Q: What does r2SCAN give for F1 K1 O6 Te3 [#148] (at 300 K)?
A: The median speed of the phonons responsible for heat conduction along the easiest heat-flow direction is 1.3 km/s and the median lifetime of the phonons responsible for heat conduction along the easiest heat-flow direction is 2.9 ps.

Q: What does r2SCAN+rVV10 give for Al3 As1 Te3 [#8] (at 300 K)?
A: The κ-weighted median phonon group velocity for transport along the least conductive direction is 1.2 km/s and the median τ of heat-carrying phonons along the direction of lowest κ is 35 ps.

Q: What does r2SCAN+U give for Cd1 O3 V1 [#62] (at 600 K)?
A: The κ-weighted median phonon group velocity for transport along the least conductive direction is 1.5 km/s and the median τ of heat-carrying phonons along the direction of lowest κ is 4.1 ps.

Task: estimate the r2SCAN result for B2 O4 Sr1 [#14] (at 300 K).
Answer: κ-weighted median phonon group velocity for transport along the least conductive direction 2.1 km/s and median τ of heat-carrying phonons along the direction of lowest κ 15 ps

Task: estimate the r2SCAN+rVV10 result for rhombohedral MoS<sub>2</sub> (at 600 K).
Answer: κ-weighted median phonon group velocity for transport along the least conductive direction 1.3 km/s and median τ of heat-carrying phonons along the direction of lowest κ 29 ps

Task: estimate the r2SCAN result for Cs4 O10 Pa3 [#139] (at 300 K).
Answer: κ-weighted median phonon group velocity for transport along the least conductive direction 1.2 km/s and median τ of heat-carrying phonons along the direction of lowest κ 30 ps

Q: What does r2SCAN+rVV10 give for In1 La1 S3 [#11] (at 300 K)?
A: The κ-weighted median phonon group velocity for transport along the least conductive direction is 1.1 km/s and the median τ of heat-carrying phonons along the direction of lowest κ is 13 ps.

Q: What does r2SCAN+rVV10 give for Sc2 Se3 [#166] (at 600 K)?
A: The κ-weighted median phonon group velocity for transport along the least conductive direction is 1.6 km/s and the median τ of heat-carrying phonons along the direction of lowest κ is 28 ps.

Q: What does r2SCAN give for Li1 Nb1 O2 [#160] (at 300 K)?
A: The median speed of the phonons responsible for heat conduction along the easiest heat-flow direction is 4.4 km/s and the median lifetime of the phonons responsible for heat conduction along the easiest heat-flow direction is 4.7 ps.

Q: What does r2SCAN+rVV10 give for P1 Sb1 Sr2 Zn1 [#11] (at 300 K)?
A: The median speed of the phonons responsible for heat conduction along the easiest heat-flow direction is 1.6 km/s and the median lifetime of the phonons responsible for heat conduction along the easiest heat-flow direction is 8.5 ps.

Q: What does r2SCAN give for Ca2 N5 Ta1 W1 [#36] (at 300 K)?
A: The median speed of the phonons responsible for heat conduction along the easiest heat-flow direction is 2.2 km/s and the median lifetime of the phonons responsible for heat conduction along the easiest heat-flow direction is 3.6 ps.

Task: estimate the r2SCAN+U result for F1 O3 V2 [#38] (at 600 K).
Answer: median speed of the phonons responsible for heat conduction along the easiest heat-flow direction 3.4 km/s and median lifetime of the phonons responsible for heat conduction along the easiest heat-flow direction 1.9 ps

Q: What does r2SCAN give for B5 Ba2 Li1 O10 [#11] (at 600 K)?
A: The κ-weighted median phonon group velocity for transport along the least conductive direction is 1.6 km/s and the median τ of heat-carrying phonons along the direction of lowest κ is 3.4 ps.

Q: What does r2SCAN give for Mn1 Nd1 O1 Sb1 [#129] (at 600 K)?
A: The κ-weighted median phonon group velocity for transport along the least conductive direction is 1.6 km/s and the median τ of heat-carrying phonons along the direction of lowest κ is 19 ps.

Q: What does r2SCAN+rVV10 give for ZrCl3 [C2/m] (at 300 K)?
A: The κ-weighted median phonon group velocity for transport along the least conductive direction is 1.2 km/s and the median τ of heat-carrying phonons along the direction of lowest κ is 10 ps.

Task: estimate the r2SCAN result for CuTaO3F [P-1] (at 600 K).
Answer: median speed of the phonons responsible for heat conduction along the easiest heat-flow direction 2.4 km/s and median lifetime of the phonons responsible for heat conduction along the easiest heat-flow direction 6.0 ps